DFT results

Ga$_{2}$Rh$_{3}$Nb (P4/mmm); GGA-PBEsol; theoretical band-gap energy: 0.00 eV
PtHf$_{2}$S$_{4}$Te$_{2}$ (Cm); HSE06+D3(BJ); theoretical band-gap energy: 0.42 eV